Within DFT-r2SCAN, IrMg$_{5}$Y in Cmcm, orthorhombic is found to have a states at Fermi level with spin-orbit coupling of 0.37 per eV per atom and a cohesive energy with spin-orbit coupling of 3.02 eV/atom. Within DFT-r2SCAN, YTa2Fe2 in I4/mmm is found to have a plasma frequency of 3.55 eV, a rms Fermi velocity of 4.40 ×10⁵ m/s, a resistivity times mean free path of 17.9 ×10⁻¹⁶ Ω m², a lowest plasma frequency of 3.00 eV, a highest plasma frequency of 3.79 eV and a resistivity times mean free path along best axis of 16.3 ×10⁻¹⁶ Ω m². Rb2MgGeCl6 in Fm-3m was studied in r²SCAN+rVV10, where its highest NQR line (Cl) equals 9.69 MHz. Within DFT-r2SCAN, the 119Sn Mössbauer parameters of Sn$_{3}$Lu$_{5}$O in I4/mcm, tetragonal is found to have a mean isomer shift against CaSnO3 or SnO2 of 1.73 mm/s.